Simulation summary

rhombohedral TlPb6BiNiSi6O21 in R32, rhombohedral by HSE06 => computed band gap 3.54 eV
monoclinic KTaSb2O6 in Pc, monoclinic by Meep, on r²SCAN with the gap of HSE06 => wire grid's extinction ratio at 193 nm 34.9 dB, wire grid's transmittance at 193 nm 27 %